Calculated properties

| formula | symmetry | method | remark | ΔE$_{mix}$ vs. Fm$\bar{3}$m ScN and Fm$\bar{3}$m GaN [meV atom⁻¹] |
|---|---|---|---|---|
| Sc$_{3}$GaN$_{4}$ | Pm$\bar{3}$m, cubic | PBE0 | doubtful: it includes the strain energy of another functional's geometry | 64.64 |